Computed values

crystal, case, functional, remark, ¹⁷O QCC (C_Q) [MHz]
"InGaZnO₄ (amorphous, low density, 4.75 g/cm³)", "O atom (bonded to 3 In and 1 Ga at 1.92 to 2.41 Å), non-defective cell, melt-quench realization 5", r2SCAN with semicore states, such values missed their lab check; a learned potential made the glass, -2.93